Task: estimate the r2SCAN ΔSCF on r2SCAN+rVV10 geometries result for a surface Ru atom (bonded to 3 H and 9 Ru, and to Si of the adsorbate; 0.2 Å above the adsorbate-free surface's top heavy atom) beside intact adsorbed SiCl2 on ruthenium (0001) bearing a complete H adlayer in the fcc positions (areal coverage of 0.99 per square nanometer) (remark: its lab check passed, but had no case like this; a bond of the surface opens).
Answer: core-level Ru 3d5/2 binding energy (from the Fermi level, calibrated to one measured line) 280.02 eV, core-level Ru 3d5/2 binding-energy shift (relative to the substrate's own line) 0.03 eV, initial-state part of the Ru 3d5/2 shift (relative to the substrate's own line) -0.06 eV and final-state (screening) part of the Ru 3d5/2 shift (relative to the substrate's own line) 0.09 eV